{"compound": "gas-phase dissociation SnEtCl → SnEt + Cl", "method": "r2SCAN-D4//ωB97X-D3(BJ)", "remark": "not checked against measurements", "BDE at 0 K [eV]": 4.02}
{"compound": "bilayer of a-Y2O3 on top of a-SiO2", "system": "O atom (bonded to 1 Si at 1.61 Å and 3 Y at 2.33 to 2.79 Å; at the interface) in a stack", "method": "PBEsol ΔSCF on HSE06 geometries", "remark": "atoms' shifts narrowly missed their lab check; one small model of the interface", "O 1s core-electron binding energy shift (ΔCEBE), with the a-Y2O3 interior average set to zero [eV]": 2.08, "initial-state (IS) term of the O 1s core-level shift (CLS) with the mean line inside the amorphous Y2O3 taken as zero [eV]": 1.17, "final-state part of the O 1s CLS (vs. a-Y2O3 interior mean) [eV]": 0.91}